Simulation summary

Q: What does LAK on r²SCAN geometries give for an O atom (bonded to 1 In and 2 Zn at 1.89 to 2.05 Å) in amorphous InGaZnO4 (defect-free, quenched sample 1) (remark: such values missed their lab check; a learned potential made the glass; the sign means little, as η is near 1)?
A: The ¹⁷O quadrupole coupling constant (C_Q) is -4.92 MHz.

Q: What does DFT (r2SCAN) give for an O atom (bonded to 2 Ga and 1 Zn; 2.75 Å from the defect) at an O vacancy (charge 0; the missing O was bonded to 1 In, 2 Ga and 1 Zn; nearest metals Ga at 1.6 Å, In at 1.7 Å, Ga at 2.5 Å, Zn at 2.6 Å and In at 3.8 Å) in amorphous mixed oxide of indium, gallium and zinc in the atomic proportions 1:2:1 (remark: such values missed their lab check; a learned potential made the glass)?
A: The ¹⁷O quadrupole coupling constant (C_Q) is 4.95 MHz and the quadrupole asymmetry parameter η is 0.44.